Computed values

With RPBE on r²SCAN+rVV10 geometries, we obtain for a polar tetragonal (P4mm) PbTiO3(001) slab between the (001) faces of two short-circuited iridium electrodes (16 cation planes thick, ending in TiO2 below and PbO above, fcc Ir strained to fit the film, abrupt single-domain model, polarized away from the top interface) (remark: not checked against measurements; carriers spilled into the film in r2SCAN+rVV10, so barriers and fields reflect a pinned band edge, not the interface) an out-of-plane E-field in the film (negative if depolarizing) of -3.6 MV/cm.

Calculations on gaseous NbI (name: niobium monoiodide) with binary-encounter-Bethe (BEB) theory on G0W0 levels//ωB97X-D3(BJ) (remark: not checked against measurements) yield a total EI cross section (50 eV) of 13.5 Å², a total EI cross section (70 eV) of 13.1 Å², a total EI cross section (100 eV) of 11.9 Å², a total EI cross section (200 eV) of 8.71 Å², a total EI cross section (500 eV) of 4.82 Å² and a total EI cross section (1000 eV) of 2.85 Å².

Calculations on Pb on W's site in free-standing monolayer 2H-WSe2 with dielectric-dependent range-separated hybrid r²SCAN (remark: such values missed their lab check) yield an ε(+/0) − Ev of 0.52 eV, an Ec − ε(+/0) of 2.06 eV, a (+1/0) transition level referenced to vacuum of -5.25 eV, an ε(0/-) − Ev of 1.35 eV, an Ec − ε(0/-) of 1.23 eV and a (0/-1) transition level referenced to vacuum of -4.42 eV.

Calculations on the transition state of the gas-phase ligand exchange Si(CH3)4 + SiH3N(CH3)2 → Si(CH3)3(N(CH3)2) + SiH3CH3 (singlet path) with ωB97X-D3(BJ) yield an incipient Si–C bond distance of 2.41 Å and a forming-bond Si-C Mayer BO of 0.38.

With r²SCAN with semicore states, we obtain for an O atom (bonded to 1 In and 2 Ga at 1.91 to 2.11 Å) in In-Ga-O in the amorphous phase (In:Ga at. ratio 1:1) (defect-free, quenched sample 7) (remark: such values missed their lab check; a learned potential made the glass) a ¹⁷O QCC (C_Q) of 4.20 MHz.

Calculations on the hcp Ru (10-13)[1-210] symmetrical tilt grain boundary containing S (substituting for Ru, 1.5 solute atoms per nm²) with r²SCAN + Landauer transport (remark: this method missed its lab check on pure metals' clean boundaries; may not be converged) yield an impurity-induced excess boundary resistance (resistance × area) of 0.079 fΩ m², a specific resistance of 0.398 fΩ m², an average electron reflection coefficient of 41.3 % and an area-normalised Landauer conductance, G/A of 1.037 ×10¹⁵ S/m².

With RPBE on rescaled r²SCAN geometries, we obtain for a free-standing 0.48 nm diameter [0001] nanowire of NbSi2 (P6222, hexagonal) (8 atoms per repeat, as Nb3Si5) (remark: this method missed its lab check on elements' work functions; partly reconstructed from the ideal cut) a workfunction ϕ of 4.17 eV.

With HSE, we obtain for a beryllium-on-lead substitution (Be_Pb) in clausthalite (PbSe) (remark: this method missed its lab check) an only stable charge state of 0.00 e.

With ωB97M-V/SMD//B3LYP-D4, we obtain for aqueous-phase scission of the tantalum–oxygen bond in TaO(OH)2-OTaO(OH)2 (a molecular model for Ta2O5) by the F⁻ ion (3 further explicit waters, etchant at 1 mol/L, a path on which the metal first binds the new group) (remark: this method missed its lab check; includes the metal's uptake of water; the metal may hold too few waters; forms with a further bridge, which can be much lower, were left out) a Gibbs free energy of the reactant complex relative to the separated reactants at 25 °C of -63.7 kJ mol⁻¹, an activation free energy from the separated reactants to the first transition state (Ta–F bond formation) at 25 °C of -54.4 kJ mol⁻¹, a ΔG of the intermediate vs. separated reactants (bond intact, new ligand other than H2O on the metal, 25 °C) of -117.1 kJ mol⁻¹ and a Gibbs free energy change ΔG on going from the separated reactants to the second TS (Ta–O scission) at 25 °C of -55.3 kJ mol⁻¹.

Calculations on rock-salt CaO with 1 Be for Ca in 16 formula units (stress-free) with HSE06 on r²SCAN+rVV10 geometries (remark: not checked against measurements) yield a formation energy from 0.937 CaO (rock salt) + 0.063 BeO (wurtzite) of 119.7 meV per formula unit.

Calculations on the silicon–magnesium complex (Si_Hf–Mg_Hf) in ordered Hf0.5Zr0.5O2 (Pc, monoclinic) (polar orthorhombic phase, Hf and Zr in alternate (001) planes, charge -1, spin 1/2, about C1 symmetry, nucleus: Zr with 7 O at 2.10 to 2.22 Å, 2.15 Å from the atom with the most spin) with r²SCAN on HSE06 geometries (remark: this charge is never the stable one; the sign means little, as η is near 1) yield a ⁹¹Zr quadrupole coupling constant CQ of -17.6 MHz.

Calculations on F on O's site next to Sc on Zr's site in monoclinic ZrO2 (P21/c) (charge +1, spin 1/2, on the O site with 3 Zr at a mean 2.09 Å, about C1 symmetry, nucleus: O with 3 Zr at 2.06 to 2.15 Å, 2.72 Å from the atom with the most spin) with r²SCAN on HSE06 geometries yield a ¹⁷O NQCC of 1.00 MHz and a Voronoi spin population of the atom of 0.063 electrons.

Calculations on the surface reaction CH2C(O)CHCCH_ads → CH2C(O)CHCC_ads + H_ads on RuAl(110), Al/Ru termination with optB88-vdW//rev-vdW-DF2 (remark: not checked against measurements) yield a ΔE of reaction with adsorbates at infinite separation of -0.11 eV.

Calculations on randomly placed Sn atoms on Si sites in TiSi2 (Fddd, orthorhombic) (6.2 per 100 lattice sites, or 9% of the Si sites) with GGA-PBEsol yield a minimum Sn–Sn nearest-neighbor distance of 2.76 Å, a d_min(Sn–Ti) of 2.60 Å, a d_min(Sn–Si) of 2.62 Å, a minimum Ti–Ti nearest-neighbor distance of 2.99 Å, a d_min(Ti–Si) of 2.48 Å and a minimum Si–Si nearest-neighbor distance of 2.40 Å.

Calculations on an extra Ni atom in organosilicate glass (SiCOH) with one methyl group to three Si (mean over cells' lowest sites) with DD-PBE0 on r²SCAN geometries (remark: not checked against measurements; the glass is a bond-switching model) yield an ε(2+/+) − Ev of 4.02 eV and an ε(+/-) − Ev of 7.15 eV.

Calculations on the cleavage of the Si-N bond in Si(NH2)(OH)2-NHSiH3 (Si3N4 cluster model) by aqueous HF in the presence of HCl (3 further explicit waters, etchant at 1 mol/L, its parts already together, associative path) with PBE0-D3(BJ)/SMD//B3LYP-D4 (remark: this method missed its lab check; in ωB97M-V/SMD it lies below a neighboring minimum, so is no barrier from that side) yield a Gibbs energy ΔG of transition state 2 (transfer of hydrogen) relative to the infinitely separated reactants at 25 °C of -50.9 kJ mol⁻¹.